| Compound | System | Method | Effective coordination number around Gd | Average bond length of Gd [Å] | Effective coordination number around Hf | Average bond length of Hf [Å] | Effective coordination number around Zr | Average bond length of Zr [Å] |
|---|---|---|---|---|---|---|---|---|
| Gd-substituted polar orthorhombic Hf0.5Zr0.5O2 with Gd on 6.25% of cation sites and 1.56% of the O sites vacant to compensate it | (111) film at -2% biaxial strain, one quasi-random Hf15Zr15Gd2O63 cell | r2SCAN+rVV10 | 6.4 | 2.278 | 6.7 | 2.117 | 6.6 | 2.128 |